When a shorted FeCAP made of (001)-oriented Pca21 Hf0.5Zr0.5O2 and (111)-oriented, tantalum-terminated TaN electrodes (8 cation planes thick, ordered alloy, rock-salt TaN strained to fit the film, abrupt single-domain model, polarization counted from cubic fluorite, with 1/2 O removed and 1/2 F added for each outermost cation at its top interface, polarized toward the top interface, at the interface that the polarization points toward) is calculated with r²SCAN+rVV10 (remark: not checked against measurements; an electrode reconstructed), the number of contacts from film O to electrode Ta, normalized by interface area is 3.8 per nm², the smallest interatomic separation between film-side O and electrode-side Ta is 2.05 Å, the average O(film)–Ta(electrode) contact distance is 2.07 Å, the number of contacts from film F to electrode Ta, normalized by interface area is 3.8 per nm², the smallest interatomic separation between film-side F and electrode-side Ta is 2.22 Å and the average F(film)–Ta(electrode) contact distance is 2.26 Å.